Simulation summary

At the scalar-relativistic r2SCAN level, the isolated neutral Sr–In diatomic system (lowest electronic state found, unrestricted calculation) shows a ⟨S²⟩ at 2.2 Å of 3.76, a ⟨S²⟩ at 2.4 Å of 3.76, a ⟨S²⟩ at 2.6 Å of 3.76 and a ⟨S²⟩ at 2.8 Å of 3.76. According to scalar-relativistic r2SCAN, the isolated neutral Rb–Lu diatomic system (lowest electronic state found, unrestricted calculation) has a ⟨S²⟩ at 0.35 Å of 0.00, a ⟨S²⟩ at 0.4 Å of 0.00, a ⟨S²⟩ at 0.45 Å of 2.01, a ⟨S²⟩ at 0.5 Å of 2.00, a ⟨S²⟩ at 0.6 Å of 0.00 and a ⟨S²⟩ at 0.7 Å of 0.00. At the scalar-relativistic r2SCAN level, an isolated neutral Ne–Ne atom pair (lowest electronic state found, unrestricted calculation) shows a ⟨S²⟩ at 2.4 Å of 0.00 and a ⟨S²⟩ at 2.6 Å of 0.00. At the scalar-relativistic r2SCAN level, an isolated neutral La–La atom pair (lowest electronic state found, unrestricted calculation) shows a ⟨S²⟩ at 1.4 Å of 6.08, a ⟨S²⟩ at 1.5 Å of 6.03, a ⟨S²⟩ at 1.6 Å of 6.02, a ⟨S²⟩ at 1.8 Å of 6.01, a ⟨S²⟩ at 2 Å of 6.01 and a ⟨S²⟩ at 2.2 Å of 0.26.